Computed values

[r2SCAN meta-GGA] TlSnS2O8 in R-3: Sn spin moment magnitude (with SOC) = 0.23 μB
[r2SCAN meta-GGA] Al12Ca in I4/mmm: shear elastic modulus = 32.1 GPa, elastic modulus (E) = 84.7 GPa, Poisson's ratio ν = 0.32, calculated density = 2.63 g/cc, K = 77.8 GPa, elastic anisotropy (universal index) = 0.23
[r2SCAN meta-GGA] La2PtAg in P21/m: shear elastic modulus = 13.1 GPa, elastic modulus (E) = 36.9 GPa, Poisson's ratio ν = 0.41, calculated density = 8.96 g/cc, K = 65.1 GPa, elastic anisotropy (universal index) = 1.2
[r²SCAN+rVV10] MnTeS4 in P2/m: V_zz at the Mn nucleus = -1.49 ×10²¹ V/m², EFG asymmetry parameter η at the Mn site = 0.80, magnitude of the Mn quadrupole coupling constant = 11.9 MHz, highest NQR transition frequency for Mn = 3.24 MHz, V_zz at the Te nucleus = 5.40 ×10²¹ V/m², EFG asymmetry parameter η at the Te site = 0.16
[r2SCAN meta-GGA] ZnRuFeW in F-43m: imaginary part of the interband dielectric function at 0.5 eV = 61, imaginary part of the interband dielectric function at 0.75 eV = 55, imaginary part of the interband dielectric function at 1 eV = 46, imaginary part of the interband dielectric function at 1.25 eV = 36, imaginary part of the interband dielectric function at 1.5 eV = 33, imaginary part of the interband dielectric function at 2 eV = 26
[r²SCAN+rVV10 shifted to the HSE06 gap] Ca2BaSe3 in P-3m1: RI at 589 nm (polarization ⊥ c) = 2.36, refractive index along the c axis at 589 nm = 2.38
[r2SCAN meta-GGA] Ga2CuZr6 in P-62m: electronic DOS at the Fermi energy = 1.01 per eV per atom
[r2SCAN meta-GGA] PtIrZr6 in I4/mmm: spectral reflectance R(λ) at 450 nm = 55 %, spectral reflectance R(λ) at 550 nm = 62 %, spectral reflectance R(λ) at 633 nm = 67 %, spectral reflectance R(λ) at 650 nm = 67 %